First-principles data

formula, system, method, remark, result
initially bare 4H-SiC(11-20) slab + 18.6 H nm⁻², 1.07 nm² surface cell, r²SCAN+rVV10, "a rebuilt layer, which a real surface needn't reach; from a provisional projection", mean ICOHP of the intact back bonds to C before the modification (surface Si bonded to 1 H of the added atoms) -8.52 eV; mean ICOHP of the intact back bonds to C after the modification (surface Si bonded to 1 H of the added atoms) -7.11 eV
"initially bare diamond(100), with symmetric dimers (2×1), after adsorbing 11.9 HF per nm²", 1.01 nm² surface cell, r²SCAN+rVV10, from a provisional projection; r2SCAN+rVV10's magnetism here may be an artefact, mean ICOHP of the intact back bonds to C before the modification (surface C bonded to 1 F of the added atoms) -12.84 eV; mean ICOHP of the intact back bonds to C after the modification (surface C bonded to 1 F of the added atoms) -10.34 eV